First-principles data

r2SCAN+rVV10 run on adsorbate-free Ru(0001), band of the umbrella of CH3 bonded to N (mixed with the antisymmetric deformation of CH3 bonded to N; 7 modes per cell) at the reacting site after the step Ti(NMe2)4 → Ti(NMe2)3* + NMe2*, simulation cell of 1.0 nm² (remark: the product may have lower forms) finished: assigned motion's contribution to the vibrational band = 80 %
HSE06 on r2SCAN geometries run on a-InGaZnO (In:Ga:Zn = 1:3:6), Zn atom (bonded to 4 O; 2.85 Å from the defect) at interstitial H (charge +1; as a hydroxyl; nearest metals Zn at 2.4 Å, Zn at 2.4 Å, Zn at 2.6 Å, Ga at 2.8 Å and Zn at 2.8 Å) (remark: such values missed their lab check; a learned potential made the glass; includes a lasting rearrangement of the glass; the sign means little, as η is near 1) finished: ⁶⁷Zn quadrupolar coupling constant C_Q = -31.5 MHz
r²SCAN run on Ti-Al compound TiAl3 [I4/mmm, No. 139], Bi on the Al site, the lowest of the inequivalent sites (remark: not checked against measurements) finished: Bi impurity formation energy, referenced to bulk Bi and bulk Al = 1.42 eV
PBEsol ΔSCF on HSE06 geometries run on Al2O3/GaN(0001), N atom (bonded to 3 Ga at 1.83 to 1.85 Å; 2.2 Å from the defect's centre; 1.3 Å into the GaN from the interface at the Ga face (0001) of GaN) at a Ga vacancy (charge -3; 3.4 Å into the GaN from the interface at the Ga face (0001) of GaN) in a stack (remark: atoms' shifts narrowly missed their lab check; one small model of the interface; the glass has partly ordered; includes a wider rearrangement of the stack) finished: N 1s core-level shift (CLS) from the mean binding energy inside the GaN in the absence of the defect = -2.12 eV, N 1s initial-state shift with respect to the average binding energy in the interior of the GaN without the defect = -2.29 eV, core-hole screening term in the nitrogen 1s photoemission shift from the mean line inside the GaN before the defect is introduced = 0.17 eV